Calculated properties

| Crystal | Symmetry | Theory | Result |
|---|---|---|---|
| Na6VO5Br | F-43m | DFT (r2SCAN) | computed least direct gap 3.03 eV |
| CaGaP | Pnma | DFT (r2SCAN) | sunlight absorbed by an opaque piece 61 %; daylight through a 10 nm film 28 %; width of hyperbolic range 0.00 eV; mean interband ε2 from 800 to 2500 nm 7.7 |